Task: estimate the DFT-r2SCAN result for KGe2H3O5 (P1, No. 1).
Answer: volume 14.8 Å3/atom

Q: What does DFT-r2SCAN give for ZnHg3S2Te2 (Amm2, No. 38)?
A: The formation enthalpy is -0.29 eV per atom.

Task: estimate the DFT-r2SCAN result for Rb3TlCl4 (I4/mmm) (-1.5% biaxial strain in the (100) plane).
Answer: strain-induced change in total energy 2.486 meV atom⁻¹ and average of the two in-plane principal stresses (tension taken as positive) -0.786 GPa

Task: estimate the MACE-MPA-0 (machine-learned potential) result for CuLaBaS4 (I4mm, No. 107).
Answer: formation enthalpy -1.38 eV per atom

Q: What does rVV10 give for In2Sb2S3Se3 (R3m, No. 160)?
A: The harmonic average of the effective mass of holes over crystal directions is 0.682 mₑ.

Q: What does SevenNet-l3i5 (machine-learned potential) give for MgPdSr (P-6m2, No. 187)?
A: The volume is 27.4 Å3/atom.

Q: What does SG4 give for In3B2AsSb4 (R3m, No. 160)?
A: The formation enthalpy is 0.36 eV per atom.

Task: estimate the r²SCAN+D3(BJ) result for AlSeCl (P3m1, No. 156).
Answer: highest Γ-point phonon frequency of the simulation cell 572.8 1/cm

Task: estimate the LAK result for AgBaSiGe2 (I4mm, No. 107) (remark: doubtful: it includes the strain energy of another functional's geometry).
Answer: formation enthalpy -0.14 eV per atom

Q: What does MACE-MPA-0 (machine-learned potential) give for In3ScY2Se6 (C2/m, No. 12)?
A: The volume is 28.1 Å3/atom.

Q: What does DFT (LDA) give for AlCo5 (Cmmm, No. 65)?
A: The calculated electronic band gap is 0.00 eV.

Task: estimate the DFT-r2SCAN result for SnC6Si (P3m1).
Answer: density of electronic states g(E) within roughly 0.2 eV on either side of the Fermi level 0.161 states/eV per atom